Calculated properties

Task: estimate the PBEsol result for CrV$_{2}$MoN$_{4}$ [P3m1].
Answer: formation energy -0.97 eV/atom

Task: estimate the LDA result for Al2B3P4As [R3m] (remark: doubtful: it includes the strain energy of another functional's geometry).
Answer: formation energy -0.20 eV/atom